Computed values

DFT (PBEsol) run on Pd2Si [P31m], Al substituting for Si (site 2 of 2), 1 in 9 finished: DOS within ~0.4 eV of E_F = 0.256 states/eV per atom